compound & space group & case & functional & remark & result \\
\hline
wurtzite InN & P63mc & holes & HSE06 with spin–orbit coupling & - & S at carrier concentration 1e+18 cm⁻³ and T = 600 K 684 uV/K; S at carrier concentration 1e+19 cm⁻³ and T = 600 K 505 uV/K; S at carrier concentration 1e+20 cm⁻³ and T = 600 K 309 uV/K; S at carrier concentration 1e+21 cm⁻³ and T = 600 K 132 uV/K \\
ordered Sc0.5Al0.5N & Pmc21 & holes in the valence band & HSE06 with spin–orbit coupling & - & S at carrier concentration 1e+18 cm⁻³ and T = 600 K 718 uV/K; S at carrier concentration 1e+19 cm⁻³ and T = 600 K 520 uV/K; S at carrier concentration 1e+20 cm⁻³ and T = 600 K 327 uV/K; S at carrier concentration 1e+21 cm⁻³ and T = 600 K 151 uV/K \\
silicon pyrophosphate & P63/m & holes in the valence band & HSE06 with spin–orbit coupling & - & S at carrier concentration 1e+18 cm⁻³ and T = 600 K 798 uV/K; S at carrier concentration 1e+19 cm⁻³ and T = 600 K 600 uV/K; S at carrier concentration 1e+20 cm⁻³ and T = 600 K 402 uV/K; S at carrier concentration 1e+21 cm⁻³ and T = 600 K 207 uV/K \\
BiOS & I4/mmm & holes in the valence band & r2SCAN with spin–orbit coupling & The undoped crystal's own electrons and holes change the coefficient by 10 μV/K or more up to 10¹⁹ per cm³ at 600 K and up to 10²⁰ at 900 K, and the second set's often at heavier doping and lower temperature too. Those values hang on the gap, and on giving electrons and holes the same relaxation time. r2SCAN usually makes a gap too narrow. HSE06 gives these bands a gap of 0.92 eV & S at carrier concentration 1e+18 cm⁻³ and T = 600 K 222 uV/K; S at carrier concentration 1e+19 cm⁻³ and T = 600 K 516 uV/K; S at carrier concentration 1e+20 cm⁻³ and T = 600 K 338 uV/K; S at carrier concentration 1e+21 cm⁻³ and T = 600 K 145 uV/K \\
alpha-BaSn(PO4)2 & - & conduction electrons & HSE06 with spin–orbit coupling & - & S at carrier concentration 1e+18 cm⁻³ and T = 600 K -528 uV/K; S at carrier concentration 1e+19 cm⁻³ and T = 600 K -332 uV/K; S at carrier concentration 1e+20 cm⁻³ and T = 600 K -153 uV/K; S at carrier concentration 1e+21 cm⁻³ and T = 600 K -54 uV/K \\
half-Heusler LuNiSb & F-43m & holes in the valence band & r2SCAN with spin–orbit coupling & The undoped crystal's own electrons and holes change the coefficient by 10 μV/K or more up to 10¹⁸ per cm³ at 300 K, up to 10¹⁹ at 600 K and up to 10²⁰ at 900 K, and the second set's often at heavier doping and lower temperature too. Those values hang on the gap, and on giving electrons and holes the same relaxation time. HSE06 gives these bands a gap of 0.31 eV & S at carrier concentration 1e+18 cm⁻³ and T = 600 K 88 uV/K; S at carrier concentration 1e+19 cm⁻³ and T = 600 K 230 uV/K; S at carrier concentration 1e+20 cm⁻³ and T = 600 K 183 uV/K; S at carrier concentration 1e+21 cm⁻³ and T = 600 K 57 uV/K \\
bismuth(III) telluride & P-3m1 & conduction electrons & r2SCAN with spin–orbit coupling & The undoped crystal's own electrons and holes change the coefficient by 10 μV/K or more up to 10¹⁸ per cm³ at 300 K, up to 10¹⁹ at 600 K and up to 10²⁰ at 900 K, and the second set's often at heavier doping and lower temperature too. Those values hang on the gap, and on giving electrons and holes the same relaxation time. r2SCAN usually makes a gap too narrow. HSE06 gives these bands a gap of 0.11 eV & S at carrier concentration 1e+18 cm⁻³ and T = 600 K -50 uV/K; S at carrier concentration 1e+19 cm⁻³ and T = 600 K -91 uV/K; S at carrier concentration 1e+20 cm⁻³ and T = 600 K -74 uV/K \\
Mg2HgCdS4 & I-42m & conduction electrons & HSE06 with spin–orbit coupling & - & S at carrier concentration 1e+18 cm⁻³ and T = 600 K -391 uV/K; S at carrier concentration 1e+19 cm⁻³ and T = 600 K -202 uV/K; S at carrier concentration 1e+20 cm⁻³ and T = 600 K -66 uV/K \\